Calculated properties

formula & symmetry & case & functional & remark & result \\
\hline
LaIn2N3 & P-3m1 & on the lattice of LaSc2N3 & PET-OMat-S (machine-learned potential) & - & elastic modulus C44 66.93 GPa \\
La2CdSnO6 & #14 & +3.6% shear strain between [100] and [010] & DFT-PBEsol & - & effective mass of electrons 0.60 m0 \\
InGaO3 & #161 & +4.5% uniaxial strain along [0001] & MACE-MPA-0 (machine-learned potential) & without LO-TO splitting & highest optical phonon frequency at Γ 588 1/cm \\
Co3Fe & Pm-3m & - & DFT-PBEsol & - & magnetic moment 1.82 μ_B/atom \\